Calculated properties

* H2 dissociation (H2* → 2 H*) on Mo(321) with 3.6 preadsorbed N(CH3)2 per nm², in-plane cell area 1.11 nm²: rev-vdW-DF2 (remark: this method missed its lab check on clean surfaces' barriers) reverse barrier referenced to the products adsorbed separately 1.37 eV, apparent activation barrier, referenced to the gas-phase reactant -0.29 eV, change in transition-state energy from the clean surface, with both energies relative to the gas 0.11 eV
* SiHI3* → SiI3* + H* on the Si-terminated Mo5Si3(110) surface: harmonic transition-state theory on optB88-vdW//rev-vdW-DF2 (remark: the same calculation in rev-vdW-DF2 missed its lab check on barriers; it probably has a faster way to split; DFT didn't follow the whole path) 200 °C forward rate constant, log10(k/s⁻¹) 9.4, 300 °C forward rate constant, log10(k/s⁻¹) 10.0, 400 °C forward rate constant, log10(k/s⁻¹) 10.3, log10(k_rev/s⁻¹) at 300 °C, per site at unit coverages -3.1, common logarithm of the reaction probability per molecule striking the surface from the gas at 300 °C -0.2
* aluminum arsenide in F-43m, vacant Al site at the Al-core 30° Shockley partial dislocation, Burgers vector 1/6⟨112⟩, line along ⟨110⟩, glide plane (111), core structure: glide set, with its core atoms paired along the line, one defect per 16.1 Å of line: dielectric-dependent r2SCAN hybrid on r2SCAN geometries (remark: the same calculation in r2SCAN missed its lab check in Si; the core shifts or is rebuilt, so it depends on the defects' spacing; includes the potential of a charged line, which depends on the cell) binding energy to the dislocation (positive = attractive) for a mid-gap Fermi level, charge state +1 at the core and -2 in the bulk 2.85 eV
* Cu in Fm-3m, randomly placed Re atoms on Cu sites, 12.0 per 100 lattice sites: PBEsol d_min(Re–Re) 2.35 Å, shortest Re–Cu distance 2.50 Å, d_min(Cu–Cu) 2.42 Å